First-principles data

At the r2SCAN+rVV10 with HSE06 band edges level, P63/mmc InGaO3(0001) on P42/mnm MgF2(101) shows a valence band offset ΔEv (positive if lower in the substrate) of 2.46 eV and a conduction band offset ΔEc (positive if lower in the substrate) of -3.87 eV. At the r2SCAN+rVV10 with HSE06 band edges level, a Gd3BiO3(100) (C2/m)/Ba3Nb2O8(01-12) (R-3m) junction (remark: 4f levels left out) shows a valence band offset ΔEv (positive if lower in the substrate) of 5.46 eV and a conduction band offset ΔEc (positive if lower in the substrate) of -0.112 eV. At the r2SCAN+rVV10 with HSE06 band edges level, a GaSb(100) (F-43m)/SnO(001) (P4/nmm) junction shows a valence band offset ΔEv (positive if lower in the substrate) of 0.528 eV and a conduction band offset ΔEc (positive if lower in the substrate) of 0.900 eV. At the r2SCAN+rVV10 with HSE06 band edges level, Fd-3m Si(110) on F-43m DyNiSb(110) (remark: 4f levels left out) shows a valence band offset ΔEv (positive if lower in the substrate) of -0.304 eV and a conduction band offset ΔEc (positive if lower in the substrate) of 0.379 eV. At the r2SCAN+rVV10 with HSE06 band edges level, P4/nmm Bi2OS2(001) on Fm-3m CaS(100), fit 2 shows a valence band offset ΔEv (positive if lower in the substrate) of 0.177 eV and a conduction band offset ΔEc (positive if lower in the substrate) of -2.28 eV. According to r2SCAN+rVV10 with HSE06 band edges, a SrZnO2(001) (Pnma)/SnO2(101) (P42/mnm) junction has a valence band offset ΔEv (positive if lower in the substrate) of 0.461 eV and a conduction band offset ΔEc (positive if lower in the substrate) of 1.46 eV. At the r2SCAN+rVV10 with HSE06 band edges level, an As2Te3(001) (C2/m)/Bi2TeO6(010) (Cmce) junction shows a valence band offset ΔEv (positive if lower in the substrate) of 2.20 eV and a conduction band offset ΔEc (positive if lower in the substrate) of -0.104 eV. According to r2SCAN+rVV10 with HSE06 band edges, a Ge(110) (Fd-3m)/SnS(100) (Pnma) junction, lattice match 2 has a valence band offset ΔEv (positive if lower in the substrate) of 0.505 eV and a conduction band offset ΔEc (positive if lower in the substrate) of -0.0525 eV. According to r2SCAN+rVV10 with HSE06 band edges, a Dy2O2Te(101) (I4/mmm)/MgBr2(0001) (P-3m1) junction (remark: 4f levels left out) has a valence band offset ΔEv (positive if lower in the substrate) of 4.90 eV and a conduction band offset ΔEc (positive if lower in the substrate) of 1.10 eV. At the r2SCAN+rVV10 with HSE06 band edges level, a C(111) (Fd-3m)/YNiSb(110) (F-43m) junction, lattice match 2 shows a valence band offset ΔEv (positive if lower in the substrate) of -1.14 eV and a conduction band offset ΔEc (positive if lower in the substrate) of 3.76 eV. At the r2SCAN+rVV10 with HSE06 band edges level, a CuInO2(01-12) (R-3m)/SnO2(100) (P42/mnm) junction shows a valence band offset ΔEv (positive if lower in the substrate) of 2.08 eV and a conduction band offset ΔEc (positive if lower in the substrate) of 0.919 eV. According to r2SCAN+rVV10 with HSE06 band edges, a MoS2(0001) (R3m)/TiO2(101) (P42/mnm) junction has a valence band offset ΔEv (positive if lower in the substrate) of 1.74 eV and a conduction band offset ΔEc (positive if lower in the substrate) of -0.222 eV.